DFT results

r2SCAN+rVV10 gives amorphous Hf82W18 oxide (remark: a learned potential made the glass) a density of 8.343 g/cm³, a Young's modulus of 108.169 GPa, a mean coordination of the cations of 6.105, a mean bond length of 2.060 Å and a formation energy of -3.369 eV/atom.